Simulation summary

glassy InGaZnO4, O atom (bonded to 2 In and 1 Ga; 3.49 Å from the defect) at interstitial H (charge +1; as a hydroxyl; nearest metals Zn at 2.5 Å, Zn at 2.5 Å, In at 2.6 Å, In at 2.8 Å and In at 3.1 Å) by HSE06 on r2SCAN geometries (remark: such values missed their lab check; a learned potential made the glass; includes a lasting rearrangement of the glass) => ¹⁷O quadrupolar coupling constant C_Q 6.37 MHz